DFT (PBEsol) gives the band of the O-H stretch of hydrogen-bonded OH bonded to two Hf (the higher in wavenumber of 2 such; one mode per cell) on amorphous HfO2 with 6.7 OH per nm² (1.2 nm² cell) (remark: such values missed their lab check in r2SCAN+rVV10; one small patch, and a learned potential made the glass) a harmonic frequency ω of 3331 cm⁻¹.
DFT (PBEsol) predicts that the band of the rock of SiH2 bonded to two Si (one mode per cell) at the reacting site before the step Cl* + H* → HCl(g) (with one atom from each of two neighbouring top atoms that aren't dimerised (SiH-Cl and SiH-H); each site atom also has an outer H) on otherwise H-terminated Si(001)-2×1 (A_cell = 2.4 nm²) (remark: less sure, as it couples to atoms that were held) has a harmonic frequency ω of 364 cm⁻¹.
rev-vdW-DF2 predicts that the band of the O-H stretch of OH bonded to Si (2 modes per cell) on dried a-SiO₂ with strained, exposed Si and 1.4 × 10¹⁴ free OH groups per cm² (A_cell = 1.5 nm²) (remark: such values missed their lab check in r2SCAN+rVV10; one small patch, and a learned potential made the glass) has an intensity-weighted band center in the harmonic approximation of 3716 cm⁻¹.
rev-vdW-DF2 gives the band of the antisymmetric N-H stretch of weakly hydrogen-bonded NH2 bonded to Si (4 modes per cell) at the reacting site before the step N-H* + SiMe3(NMe2) → N-SiMe2(NMe2)* + CH4 on (0001)-oriented β-Si₃N₄ with 6.0 NH₂ and 6.0 NH surface species per nm² (A_cell = 1.5 nm²) (remark: such values missed their lab check in r2SCAN+rVV10) an intensity-weighted band center in the harmonic approximation of 3491 cm⁻¹.